Simulation summary

DFT-HSE06 run on rhombohedral germanium telluride, manganese at the germanium position (Mn_Ge) finished: distance from the Mn atom to its nearest neighbour, Te (charge 0) = 2.85 Å, displacement of the Mn atom from the lattice site (charge 0) = 0.14 Å
DFT-HSE06 run on manganese atom replacing molybdenum next to a missing tellurium atom in a free-standing 2H-MoTe2 monolayer (remark: such sites, shapes and spins missed their lab check) finished: distance from the Mn atom to its nearest neighbour, Te (charge +1) = 2.61 Å, Bader charge of the Mn atom (charge +1) = 0.76 e, distance from the Mn atom to its nearest neighbour, Te (charge 0) = 2.65 Å, Bader charge of the Mn atom (charge 0) = 0.81 e, distance from the Mn atom to its nearest neighbour, Te (charge -1) = 2.60 Å, Bader charge of the Mn atom (charge -1) = 0.76 e